Computed values

We ran HSE06 on a neutral In vacancy (next to 12 Cu) in NiCu5In2 [P4/mmm] (32-atom cell, from the pure elements) (remark: doubtful: it includes the strain energy of another functional's geometry) and found that its defect formation energy is 1.2 eV.

We ran rVV10 on a neutral oxygen vacancy defect (Vac_O) (site 2 of 2) in α-CuP₂O₄H₄ (44-atom cell, from the pure elements) and found that its defect formation energy is 3.4 eV.

When a neutral zirconium vacancy defect (Vac_Zr) in ZrTi₃CrC₅ [R3m] (40-atom cell, from the pure elements) is calculated with r2SCAN, the defect formation energy is 6.7 eV.

We ran PBEsol on a neutral Si-on-Pd antisite in Ba2Pd6SiP [R-3m] (30-atom cell, from the pure elements) and found that its defect formation energy is 0.8 eV.